compound  symmetry  system  functional  result  lab value
titanium boride (Ti2B3)  C2/c  C substituting for B (site 3 of 3), 1 in 30  DFT (PBEsol)  near-Fermi-level density of states (DOS, window half-width ≈ 0.4 eV) 0.327 states/eV per atom  -
MnRh6Cd5  Cmmm  -  r2SCAN meta-GGA  near-Fermi-level density of states (DOS, window half-width ≈ 0.4 eV) 0.876 states/eV per atom; spin polarization around the Fermi energy 14.59 %; maximum atom-resolved spin moment 3.953 Bohr magnetons  -
Ru4Cu3Al7  P4/mmm  -  OFR2  near-Fermi-level density of states (DOS, window half-width ≈ 0.4 eV) 0.350 states/eV per atom  -
corundum-type vanadium(III) oxide  R-3c  -  DFT-LDA  near-Fermi-level density of states (DOS, window half-width ≈ 0.4 eV) 0.826 states/eV per atom; spin polarization around the Fermi energy 46.82 %; maximum atom-resolved spin moment 1.104 Bohr magnetons  ordered moment 1.2 μB (for V)
ScZn2Ge  P4/mmm  Si substituting for Ge, 1 in 8  HSE06 hybrid DFT  near-Fermi-level density of states (DOS, window half-width ≈ 0.4 eV) 0.250 states/eV per atom  -
In2MnS2Se2  Cm  Cu substituting for Mn, 1 in 4  DFT (PBEsol)  near-Fermi-level density of states (DOS, window half-width ≈ 0.4 eV) 0.226 states/eV per atom; spin polarization around the Fermi energy 36.75 %; total magnetic moment per cell 4.141 Bohr magnetons; maximum atom-resolved spin moment 3.798 Bohr magnetons  -
Ag6InSb  I4/mmm  -  optB88-vdW  near-Fermi-level density of states (DOS, window half-width ≈ 0.4 eV) 0.271 states/eV per atom  -
AgTeO3  C2/m  -  rev-vdW-DF2  near-Fermi-level density of states (DOS, window half-width ≈ 0.4 eV) 0.419 states/eV per atom  -